Computed values

crystal	case	method	remark	mean length of the stretching bonds [Å]
(101)-oriented alpha-cristobalite SiO2 with 4.9 Q3 Si-OH surface sites per nm²	band of the Hf-O stretch of OH bonded to Hf (mixed with the Hf-O stretch of O bonded to Hf and Ti; Hf-O stretch of OH bonded to Hf and Ti; one mode per cell) at the reacting site after the step Hf-O-H* + TiCl4 → Hf-O-TiCl3* + HCl (earlier: HfCl4 binds at O-H and loses Cl as HCl, then H2O replaces the grafted group's Cl with OH, releasing HCl (three times)), simulation cell of 1.6 nm²	rev-vdW-DF2	the product may have lower forms	1.969